Computed values

When LaRu<sub>2</sub>As<sub>2</sub> in P4/nmm is calculated with DFT (r2SCAN), the 5d orbital population per La atom (occupied states) is 2.1, the centre of gravity of the occupied La 5d states with respect to the Fermi energy is -2.66 eV, the 4f orbital population per La atom (occupied states) is 0.2, the centre of gravity of the occupied La 4f states with respect to the Fermi energy is -1.70 eV, the 4d orbital population per Ru atom (occupied states) is 7.4 and the centre of gravity of the occupied Ru 4d states with respect to the Fermi energy is -2.29 eV.

We ran DFT (r2SCAN) on Co2Pt3 in I4/mmm and found that its 3d orbital population per Co atom (occupied states) is 7.6, its centre of gravity of the occupied Co 3d states with respect to the Fermi energy is -2.83 eV, its 5d orbital population per Pt atom (occupied states) is 9.0 and its centre of gravity of the occupied Pt 5d states with respect to the Fermi energy is -3.63 eV.

We ran r2SCAN+rVV10 on AuHg3Br in R-3m and found that its 5d orbital population per Au atom (occupied states) is 9.7, its centre of gravity of the occupied Au 5d states with respect to the Fermi energy is -4.52 eV, its 5d orbital population per Hg atom (occupied states) is 10, its centre of gravity of the occupied Hg 5d states with respect to the Fermi energy is -6.74 eV, its 4p orbital population per Br atom (occupied states) is 5.7 and its centre of gravity of the occupied Br 4p states with respect to the Fermi energy is -2.40 eV.

We ran DFT (r2SCAN) on Cs<sub>3</sub>SbF<sub>8</sub> in P6<sub>3</sub>mc and found that its 2p orbital population per F atom (occupied states) is 5.7 and its occupied F 2p band centre relative to the VBM is -2.97 eV.